Calculated properties

At the ωB97M-V/SMD//B3LYP-D4 level, the aqueous cleavage of the Si-C bond of SiF3-CH3 (a cluster model of a low-k organosilicate) by OH⁻ (1 further explicit water, etchant at 1 mol/L, associative path) (remark: this method missed its lab check; with so few waters the separated reactants lie too high, so the etchant seems too reactive) shows a Gibbs free energy barrier at 25 °C (largest rise from the reactants or any preceding minimum) of 144.3 kJ mol⁻¹, a log10(k_Eyring/s⁻¹) per bond at 25 °C with 1 mol/L etchant of -12.5 and a log k2 (Eyring, per bond, k2 in M⁻¹ s⁻¹, 25 °C, infinite dilution) of 0.5.
At the ωB97M-V/SMD//B3LYP-D4 level, the Si–O bond-breaking reaction of the SiO2 model cluster Si(OSiH3)2F-OSiH3 with HF and AcOH in water (extra explicit H2O: 3, etchant: 1 mol/L, preassociated, mechanism: associative) (remark: this method missed its lab check) shows a Gibbs free energy barrier at 25 °C (largest rise from the reactants or any preceding minimum) of 44.0 kJ mol⁻¹ and a log₁₀(k_TST/s⁻¹) per bond (25 °C, [preassociated etchant] = 1 M) of 5.1.
According to LC-ωPBE-D3(BJ)/SMD//B3LYP-D4, F⁻ attack on a Ge(SiH3)(OH)2-SiH3 cluster representing SiGe with Ge–Si bond rupture in aqueous medium (1 further explicit water, etchant at 1 mol/L, an alternative to the lowest path found, associative path) (remark: this method missed its lab check; with so few waters the separated reactants lie too high, so the etchant seems too reactive; ωB97M-V's barriers for Ge and SiGe are far above those from measured etch rates) has a Gibbs free energy barrier at 25 °C (largest rise from the reactants or any preceding minimum) of 109.6 kJ mol⁻¹.
According to ωB97M-V/SMD//B3LYP-D4, breaking of the Si–O bond in the SiO2 model compound Si(OH)3-OSi(OH)3 by ethanoic acid under aqueous conditions (extra explicit waters: 3, etchant: 1 M, mechanism: associative) (remark: this method missed its lab check) has a Gibbs free energy barrier at 25 °C (largest rise from the reactants or any preceding minimum) of 72.8 kJ mol⁻¹, a log10(k_Eyring/s⁻¹) per bond at 25 °C with 1 mol/L etchant of 0.0 and a log k2 (Eyring, per bond, k2 in M⁻¹ s⁻¹, 25 °C, infinite dilution) of 0.0.
At the LC-ωPBE-D3(BJ)/SMD//B3LYP-D4 level, the wet-etch step in which HF in water breaks the Si-O bond of the SiO2 cluster model Si(OSiH3)(OH)2-OSiH3 (extra explicit waters: 6, etchant: 1 M, mechanism: associative) (remark: this method missed its lab check) shows a Gibbs free energy barrier at 25 °C (largest rise from the reactants or any preceding minimum) of 65.1 kJ mol⁻¹ and a log10(k_Eyring/s⁻¹) per bond at 25 °C with 1 mol/L etchant of 1.4.
At the ωB97M-V/SMD//B3LYP-D4 level, the aqueous cleavage of the Si-O bond of Si(OSiH3)(OH)2-OH (a cluster model of SiO2) by HF (3 further explicit waters, etchant at 1 mol/L, an alternative to the lowest path found, associative path) (remark: this method missed its lab check) shows a Gibbs free energy barrier at 25 °C (largest rise from the reactants or any preceding minimum) of 63.3 kJ mol⁻¹.
At the PBE0-D3(BJ)/SMD//B3LYP-D4 level, the aqueous cleavage of the Si-C bond of SiF-CH2 at a corner of the cage Si4(CH2)6, whose other corners bear H (a cluster model of SiC) by HF2⁻ (extra explicit waters: 3, etchant: 1 M, mechanism: direct (no adduct), path: alternative to the lowest found) (remark: this method missed its lab check) shows a Gibbs free energy barrier at 25 °C (largest rise from the reactants or any preceding minimum) of 171.6 kJ mol⁻¹.
According to PBE0-D3(BJ)/SMD//B3LYP-D4, the wet-etch step in which H3PO4 in water breaks the In-O bond of the In2O3 cluster model In(OH)F(H2O)-OIn(OH)2(H2O) (3 additional explicit water molecules, 1 M etchant, alternative to the lowest pathway found, incoming group binds to the metal first) (remark: this method missed its lab check; the metal has fewer neighbors than in many solids, so may react far more easily than its film; the metal may hold too few waters; ωB97M-V's barriers on metals are below measured ones; forms with a further bridge, which can be much lower, were left out) has a Gibbs free energy barrier at 25 °C (largest rise from the reactants or any preceding minimum) of 46.6 kJ mol⁻¹.
According to r²SCAN-D4/SMD//B3LYP-D4, rupture of the silicon–oxygen bond of the low-k organosilicate model compound Si(CH3)(OH)2-OSiH3 by H3PO4 in an aqueous medium (3 added explicit waters, c(etchant) = 1 mol/L, associative path instead of the lowest path located) (remark: this method missed its lab check; a structure keeps a stray imaginary mode) has a Gibbs free energy barrier at 25 °C (largest rise from the reactants or any preceding minimum) of 81.3 kJ mol⁻¹.
At the LC-ωPBE-D3(BJ)/SMD//B3LYP-D4 level, the aqueous oxidation of the Ge-H bond of GeH(SiH3)(OH)-H (a cluster model of SiGe) by peracetic acid (3 further explicit waters, etchant at 1 mol/L, one-step oxidation) (remark: this method missed its lab check; B3LYP-D4 and ωB97M-V disagree, so the saddle may be misplaced; ωB97M-V's barriers for Ge and SiGe are far above those from measured etch rates) shows a Gibbs free energy barrier at 25 °C (largest rise from the reactants or any preceding minimum) of 144.2 kJ mol⁻¹ and a log10(k_Eyring/s⁻¹) per bond at 25 °C with 1 mol/L etchant of -12.5.
At the LC-ωPBE-D3(BJ)/SMD//B3LYP-D4 level, the H3O⁺-promoted hydrolysis of the Si–N bond of the Si3N4 model cluster Si(NH2)(OH)2-NH2 in water (extra explicit waters: 3, etchant: 1 M, mechanism: associative) (remark: this method missed its lab check; ωB97M-V's Si-N barriers are far below those from measured etch rates) shows a Gibbs free energy barrier at 25 °C (largest rise from the reactants or any preceding minimum) of 35.9 kJ mol⁻¹ and a log10(k_Eyring/s⁻¹) per bond at 25 °C with 1 mol/L etchant of 6.5.
According to PBE0-D3(BJ)/SMD//B3LYP-D4, the aqueous cleavage of the Si-H bond of Si(SiH3)(NH2)(OH)-H (a cluster model of silicon with nitrogen) by HF2⁻ (3 added explicit waters, c(etchant) = 1 mol/L, associative path instead of the lowest path located) (remark: this method missed its lab check) has a Gibbs free energy barrier at 25 °C (largest rise from the reactants or any preceding minimum) of 72.5 kJ mol⁻¹.
According to LC-ωPBE-D3(BJ)/SMD//B3LYP-D4, Ge-Si bond breaking by H2O in the water-solvated Ge(SiH3)(OH)2-SiH3 cluster model of SiGe (competing direct path, no adduct formed, not the lowest path found, 3 extra explicit waters, pure water) (remark: this method missed its lab check; ωB97M-V's barriers for Ge and SiGe are far above those from measured etch rates) has a Gibbs free energy barrier at 25 °C (largest rise from the reactants or any preceding minimum) of 171.7 kJ mol⁻¹.
According to ωB97M-V/C-PCM//B3LYP-D4, the wet-etch step in which HCl in water breaks the Ge-S bond of the GeS2 cluster model GeH2(OH)-SGeH3 (3 extra explicit H2O, [preassociated etchant] = 1 M, direct route, no adduct) (remark: this method missed its lab check) has a Gibbs free energy barrier at 25 °C (largest rise from the reactants or any preceding minimum) of 61.5 kJ mol⁻¹ and a log₁₀(k_TST/s⁻¹) per bond (25 °C, [preassociated etchant] = 1 M) of 2.0.
At the LC-ωPBE-D3(BJ)/SMD//B3LYP-D4 level, the reaction in which H2O2 oxidizes the Si-Si bond of the silicon model cluster SiH(SiH3)2-SiH3 in water (1 M etchant, +3 explicit H2O, multi-step oxidation) (remark: this method missed its lab check) shows a Gibbs free energy barrier at 25 °C (largest rise from the reactants or any preceding minimum) of 152.5 kJ mol⁻¹ and a log10(k_Eyring/s⁻¹) per bond at 25 °C with 1 mol/L etchant of -13.9.
At the DLPNO-CCSD(T)/CBS//B3LYP-D4 plus ωB97M-V/SMD solvation level, the aqueous cleavage of the Si-N bond of Si(NH2)2F-NHSiH3 (a cluster model of silicon nitride) by HCl (3 further explicit waters, etchant at 1 mol/L, its parts already together, associative path) (remark: this method missed its lab check; probably overstates the barrier, as another protonated group would leave first; ωB97M-V's Si-N barriers are far below those from measured etch rates) shows a ΔG‡ at 25 °C (maximum rise in G from the reactants or any prior on- or off-path minimum) of 118.1 kJ mol⁻¹ and a log₁₀(k_TST/s⁻¹) per bond (25 °C, [preassociated etchant] = 1 M) of -7.9.